Calculations on a neutral B interstitial in LaYAl2 (Fm-3m) (32-atom cell) with PBEsol yield a D(E) averaged from about 0.4 eV below to about 0.4 eV above E_F of 0.536 states/eV per atom.
Calculations on germanium substituting for aluminum (GeAl) in CaAl2B2O7 (R32) (1 out of 8) with HSE06 yield a calculated largest energy gap near the Fermi level of 4.091 eV, a calculated energy separation between the highest filled and lowest empty states of 1.461 eV, a total magnetic moment per cell of 1 μ_B and a maximum local spin moment of 0.178 μ_B.
Calculations on a neutral B vacancy in Ag2SbBS4 (Pmn21) (32-atom cell) with GAM yield a calculated largest energy gap near the Fermi level of 1.509 eV and a calculated energy separation between the highest filled and lowest empty states of 0.000 eV.
Calculations on TiSTe (R-3m) with r2SCAN+D3(BJ) yield a formation energy of -1.22 eV per atom.
Calculations on Ti2PtAgAl2 (P-6m2) with MVS yield a D(E) averaged from about 0.2 eV below to about 0.2 eV above E_F of 0.804 states/eV per atom.
Calculations on a 2D sheet of PtNb2S6 (C2/m) (1-layer-thick film) with r2SCAN+D3(BJ) yield a calculated E_gap of 0.00 eV.
Calculations on a 2D sheet of ScI3 (scandium(III) iodide) (R-3) (1-layer-thick film) with r2SCAN+D3(BJ) yield a formation energy of -1.66 eV per atom.
Calculations on chromium substituting for molybdenum (CrMo) in wolframite-type magnesium molybdate (1 out of 4) with SCAN+rVV10 (remark: doubtful: it includes the strain energy of another functional's geometry) yield a substitution energy E_sub of 2.95 eV.
Calculations on a (100)-oriented surface of FeTi2Si2 (P4/mbm) (9.0 Å thin film) with BEEF-vdW (remark: doubtful) yield a magnetic moment per atom of 0.21 μB/atom.
With HSE06, we obtain for a (110)-oriented surface of NbW2Mo4 (I4mm) (11.1 Å thin film) a calculated E_gap of 0.00 eV.
With PBEsol, we obtain for a (11-20)-oriented surface of SrZnSi (P63/mmc) (6.4 Å thin film) a D(E) averaged from about 0.2 eV below to about 0.2 eV above E_F of 0.520 states/eV per atom.
Calculations on rhodium substituting for iridium (RhIr) (next to 6 Al, 4 Ir, 2 Ru and 2 Ti) in Ti2Ru3Ir3Al4 (Imm2) (1 out of 6) with r²SCAN yield a lattice constant a of 4.244 Å, a cell parameter along the b axis of 4.270 Å, a cell parameter along the c axis of 18.15 Å, an average bond length at the dopant site (14 nearest neighbors) of 2.793 Å and a change in average atomic volume of -0.076 %.